Within r2SCAN+rVV10, CuNpI6 in No. 12 is found to have an electron mass within layers of 2.6 m_e, an electron density of states mass of 5.5 m_e, an effective density of conduction states at 300 K of 3.3e+20 per cm³, a distance to the next conduction band of its spin of 0.49 eV, a hole mass of 2.2 m_e and a hole mass within layers of 1.7 m_e.